First-principles data

| compound | space group | case | functional | remark | result |
|---|---|---|---|---|---|
| non-crystalline Al2O3 on (11-20)-oriented ZnO | - | Al atom (bonded to 5 O at 1.80 to 2.03 Å; 1.0 Å into the amorphous Al2O3 from the interface) in a stack | HSE06 ΔSCF | atoms' shifts narrowly missed their lab check; one small model of the interface; the frozen core made Al's shifts 12% off in test molecules | core-level Al 2p binding-energy shift (relative to the mean line inside the amorphous Al2O3) -0.27 eV |
| NO_ads → N_ads + O_ads on IrAl(110), Al/Ir-terminated | - | - | rev-vdW-DF2 | - | N-O distance in the transition state (breaking bond) 1.85 Å; magnitude of the transition state's imaginary frequency (rigid slab) 260 cm-1; net Bader charge on the adsorbate in the transition state -1.88 e; zero-point correction to the forward barrier -0.06 eV |
| GaCl3 adsorbed on the clean β-Ga2O3(010) surface | - | coverage 0.73 per nm², intact | r2SCAN+rVV10 | the surface is metastable, as it has a lower form; at best metastable, as a reacted form is lower in r2SCAN+rVV10 | net Bader charge on the adsorbate 0.06 e; vacuum level shift on adsorption 0.00 eV |
| Si dangling-bond defect of the Si_2O≡Si type near the interface of HfSiO4 on Si(001) | - | 0.6 Å into the Si from interface 2, the lower (001) face of Si against HfSiO4, total charge +1, reaction: Si-H + H in a bond of the channel → bare Si + H2 | r2SCAN + harmonic transition-state theory | one path at one site in one model; only H's modes are counted; no tunnelling; the same calculation in HSE06 missed its lab check | kinetic isotope effect on the forward rate, hydrogen over deuterium (at 125 °C) 3.3; kinetic isotope effect on the forward rate, hydrogen over deuterium (at 400 °C) 2.1; kinetic isotope effect on the reverse rate, hydrogen over deuterium (at 125 °C) 4.5; kinetic isotope effect on the reverse rate, hydrogen over deuterium (at 400 °C) 2.9 |
| wurtzite AlN with Gd on 33.3% of the cation sites | - | (0001) film at +3% biaxial strain, one quasi-random Al32Gd16N48 cell, lowest unconstrained path found for polarization reversal in 48 formula units | PBEsol | not checked against measurements | switching barrier 34.0 meV per formula unit |
| layered hexagonal (held flat) AlN with Sc on 41.7% of the cation sites | - | clamped to the wurtzite phase's (0001) plane at +1% biaxial strain, one quasi-random Al28Sc20N48 cell | r2SCAN+rVV10 | - | effective coordination number of Al 3.9; mean bond length of Al 1.907 Å; effective coordination number of Sc 4.5; mean bond length of Sc 2.068 Å; effective coordination number of N 4.0; mean bond length of N 1.964 Å |
| Hf adatom on the Al-terminated (112) surface of tetragonal Al3Hf (Strukturbericht D0_22) | - | top atoms shifted to the lowest form found in the cut's own cell | RPBE + transition-state theory with r2SCAN vibrations | the same calculation in r2SCAN missed its lab check on pure metals' adatoms; its lowest form is Hf on Al's site plus Al adatom; a lower path may exist; no saddle was resolved above the path's highest minimum; the saddle point is unconfirmed; uses lower magnetic states in which it wasn't relaxed | log10 of the defect's own diffusion coefficient in cm²/s at 300 °C (across [11-1]) -15.4; log10 of the surface mass-transport diffusivity δD in cm³/s at 100 °C (across [11-1], stoichiometric crystal) -49.7; log10 of the surface mass-transport diffusivity δD in cm³/s at 300 °C (across [11-1], stoichiometric crystal) -35.7; log10 of the surface mass-transport diffusivity δD in cm³/s at 400 °C (across [11-1], stoichiometric crystal) -31.8 |
| gas-phase dissociative ionization e⁻ + Hdmap → CH2NMe2 + CH3CHOH⁺ + 2 e⁻ | - | parent molecule: 1-dimethylamino-2-propanol | ωB97M-V//ωB97X-D3(BJ) | - | thermochemical threshold energy at 0 K 9.96 eV |
| clean (0001) face of Al2O3 in the alpha phase | - | surface Al atom (bonded to 3 O, and to O of the adsorbate; 0.5 Å above the adsorbate-free surface's top heavy atom) beside reacted acetylacetone (enol) (split into C5H7O2 (on Al) and H (on O)), coverage 0.73 per nm² | HSE06 ΔSCF on r2SCAN+rVV10 geometries | its calibration, in a metal, may not carry over; other products may be lower | core-level Al 2p3/2 binding energy (from the vacuum level of the adsorbate-free surface, calibrated to one measured line) 79.12 eV |
| a-HfO2 (6.7 OH/nm²) | - | reaction O-H* + Hf(OtBu)4 → O-Hf(OtBu)3* + tBuOH (Hf(OtBu)4 = tetrakis(tert-butoxo)hafnium) at a full inhibitor layer of bis(dimethylamino)dimethylsilane (bound by SiMe2(NMe2)2 + H* → SiC4H12N* + C2H7N; 1.7 per nm²), 1.19 nm² cell | ωB97M-V//r2SCAN+rVV10 | not checked against measurements; a higher saddle may lie on the way; a surface atom is drawn up, over an unknown barrier; an unconfirmed saddle; one patch of a glass that a learned potential made | transition-state energy (relative to the separated reactants) 0.41 eV; shift of the transition-state energy by the inhibitor (inhibited less uninhibited surface, each at its best site) 2.54 eV |
| C | Fd-3m | interstitial Al, charge -1, no free-carrier scattering | HSE06 (partly with r2SCAN force constants) + T-matrix and Boltzmann transport | the same calculation in r2SCAN missed its lab check on dopants that give free carriers; from a small supercell, whose images affect the defect strongly | threshold defect concentration (lowering the lattice thermal conductivity at 300 K by 10%) 9.9e+17 cm⁻³; threshold defect concentration (lowering the lattice thermal conductivity at 300 K by 50%) 1.3e+19 cm⁻³ |
| In-doped layered hexagonal Ga0.75Sc0.25N (12.5% of cation sites, layers held flat) | - | stress-free, one quasi-random Ga30Sc12In6N48 cell | HSE06 on r2SCAN+rVV10 geometries | not checked against measurements | energy relative to the wurtzite phase 258.8 meV per formula unit |
| an isolated pair of neutral Sn and Tl atoms | - | lowest electronic state found, head-on collision, by centre-of-mass energy | scalar-relativistic LDA | not checked against measurements | distance of closest approach (at 300 eV) 1.029 Å; distance of closest approach (at 1000 eV) 0.771 Å; distance of closest approach (at 3000 eV) 0.567 Å |
| oxygen vacancy in amorphous mixed In–Zn oxide, metal ratio In:Zn = 1:2 | - | mean over samples | HISS | a learned potential made the glass; not checked against measurements | long-range migration barrier from the deepest site (charge +2) 1.34 eV |
| tetragonal (P42/nmc) HfO2 co-doped with Gd on 12.5% and Ge on 6.25% of the cation sites, with compensating vacancies on 3.12% of the O sites | - | stress-free, one quasi-random Hf26Gd4Ge2O62 cell | r2SCAN+rVV10 | not checked against measurements; the tetragonal cell is distorted, and is tetragonal only on average | Hill bulk modulus 209 GPa; Hill shear modulus 64 GPa |
| the Σ43 (335)[1-10] symmetric tilt grain boundary in bcc Mo | - | - | r2SCAN | - | shortest Mo-Mo distance 2.44 Å |
| delta-Ni5Ga3 | - | with the a axis shorter than b | r2SCAN | not checked against measurements | Fermi surface area summed over both spins 23.5 Å⁻²; mean Fermi velocity 4.40 ×10⁵ m/s; density of states at the Fermi level 0.470 states/(eV atom) |
| Al(CH3) adsorbed on Al/Sc-terminated Al3Sc(111) precovered with 13.8 Al per nm² | - | 1.16 nm² cell | optB88-vdW//rev-vdW-DF2 | the same calculation in rev-vdW-DF2 missed its lab check on clean surfaces | formation energy (against Al(s), CH4(g) and H2(g)) 0.18 eV; change in adsorption energy from the clean surface (positive if weaker) 0.22 eV |
| amorphous InGaZnO4 of low density (4.75 g/cm³) | - | metal atom (of those within 4 Å) whose 1s level changes most at an O vacancy (charge +2) | r2SCAN ΔSCF | not checked against measurements; a learned potential made the glass; some sites aren't minima in HSE06; some sites include a lasting rearrangement of the glass | scatter (1σ) of the core-level In 3d binding-energy shift (over 12 sites where that is In) 0.30 eV |
| clean monoclinic ZrO2(-111) surface | - | ligand transfer O* + SOCl2 → O-SOCl* + Cl*, which hands Cl to a top Zr atom (originally bonded to 6 O), 1.33 nm² cell | r2SCAN+rVV10 | - | zero-point correction to the activation barrier (from the adsorbed state) 0.00 eV; zero-point correction to the transition-state energy (relative to the separated reactants) 0.03 eV; zero-point correction to the adsorption energy before reaction 0.03 eV |
| gas-phase reaction MoO2Br2 + cyclo[OSiH2OSiH2OSiH2OSiH2] → MoO2(OSiH2OSiH2OSiH2OSiH2Br)Br | - | second reactant: a molecular model of a siloxane ring of four Si; surface modeled: silica | transition-state theory with Eckart tunneling on PW6B95-D3(BJ)//ωB97X-D3(BJ) | not checked against measurements | log10 of the rate constant in cm³ molecule⁻¹ s⁻¹ (100 °C, high-pressure limit) -28.7; log10 of the rate constant in cm³ molecule⁻¹ s⁻¹ (200 °C, high-pressure limit) -26.1; log10 of the rate constant in cm³ molecule⁻¹ s⁻¹ (300 °C, high-pressure limit) -24.3; log10 of the rate constant in cm³ molecule⁻¹ s⁻¹ (400 °C, high-pressure limit) -23.1 |
| *N(CH3)3 → *CH3N(CH2)CH3 + *H over W(110) | - | - | harmonic transition-state theory on r2SCAN+rVV10//rev-vdW-DF2 | the same calculation in rev-vdW-DF2 missed its lab check on barriers | log10 of the forward rate constant in s⁻¹ (200 °C) 8.1; log10 of the forward rate constant in s⁻¹ (300 °C) 8.9; log10 of the forward rate constant in s⁻¹ (400 °C) 9.4; log10 of the backward rate constant in s⁻¹ (300 °C, per site at unit coverages) -1.4; log10 of the reaction probability per collision from the gas (300 °C) 0.0 |
| beta-Si3N4 | - | phosphorus incorporated on the nitrogen sublattice, on the N site with 3 Si neighbours at a mean 1.73 Å, net spin 1 μB at charge +1 and 0 μB at charge 0, in a metastable form at charge 0 | HISS | one charge is never the lowest (negative U); this method missed its lab check | transition level above valence band (+1/0) 2.50 eV; transition level below conduction band (+1/0) 4.13 eV |
| zinc-blende SiGe | F-43m | carbon interstitial, an ordered alloy, charge -1, Cs symmetry, local vibrational mode: the highest of 3 | HSE06 at r2SCAN's lattice | - | harmonic wavenumber (64-site cell, one k-point) 1045 cm-1 |